Pd<sub>2</sub>AuCu in P4/mmm | DFT-HSE06 | formation energy per atom: -0.16 eV per atom
WPtAg in P4/nmm, +2.4% biaxial strain in the (001) plane | DFT-r2SCAN | electronic density of states near the Fermi level (within about 0.2 eV): 0.397 states/eV per atom | energy relative to the unstrained structure: 20.25 meV/atom | average of the two in-plane principal stresses (tension taken as positive): 7.848 GPa
SrSn<sub>5</sub> in P6/mmm | DFT-HSE06 | calculated band-gap energy: 0.00 eV
VMnGa<sub>2</sub> in F-43m | HISS (remark: doubtful: a missing or small moment may come from starting with too little spin, or none) | lowest q = 0 optical phonon frequency ν<sub>opt</sub> (minus sign if imaginary): -152.9 1/cm